Computed values

## CdMg$_{3}$S$_{4}$ (space group P3m1, #156)
PET-MAD-S 1.6 (machine-learned potential) results
ΔH$_{f}$: -1.46 eV per atom

## delta-Pd$_{2}$Al$_{3}$ (space group P$\bar{3}$m1, #164)
EAM (force field) results
V/N: 17.7 Å³ per atom

## W$_{2}$Mo$_{2}$Se$_{7}$Te (space group Pm, #6), (100)-plane biaxial strain: -1.5%
rev-vdW-DF2 results
d$_{max}$ from Te to its first coordination shell: 2.710 Å
lattice strain Δd/d$_{0}$ of the (100) planes: 1.065 %

## Pb$_{2}$SbF (space group P4/mmm, #123)
DFT-PBEsol results
elastic stiffness constant C$_{13}$: 29.64 GPa
elastic stiffness constant C$_{33}$: 55.78 GPa
elastic stiffness constant C$_{44}$: 25.53 GPa
Poisson's ratio (Hill): 0.305
longitudinal wave speed c$_{L}$ in a polycrystal: 3.011 km/s
transverse acoustic velocity v$_{T}$ in polycrystalline form: 1.595 km/s

## Mn$_{2}$ZrWO$_{8}$ (space group Amm2, #38)
PET-OMat-S (machine-learned potential) results
V/N: 13.9 Å³ per atom

## TiO$_{2}$ (space group P3$_{2}$21, #154)
GFN1-xTB (tight binding) results
electron band mass: 2.01 mₑ
expt.: TiO2 (anatase, I41/amd): electron mass 1 m_e (approximate)

## PtPdTe$_{2}$S$_{2}$ (space group Pm, #6), (001)-plane biaxial strain: +0.8%
r2SCAN+D3(BJ) results
lattice parameter a: 4.892 Å
unit-cell parameter b: 3.845 Å
unit-cell edge length c: 6.602 Å
mass per unit volume: 8.303 g/cm3
mean nearest-neighbor separation: 2.526 Å
shortest S–X distance (X in the first shell): 2.458 Å

## BaSr$_{2}$Ti$_{3}$O$_{9}$ (space group P$\bar{3}$m1, #164), (0001)-plane biaxial strain: +2.25%
DFT-PBEsol results
computed direct band gap: 1.830 eV